Computed values

Task: estimate the DFT (r2SCAN) result for Sr2Ga3Ge in Fmmm.
Answer: crystallographic density Dx 5.02 g/cm^3, energy relative to the most stable decomposition products -15 meV/atom, cohesive energy Ec 3.31 eV atom⁻¹ and density of states at the Fermi level 0.22 per eV per atom

Task: estimate the hybrid DFT (HSE06) result for LiLaMo6Se6S2 in P1.
Answer: computed electronic band gap 1.42 eV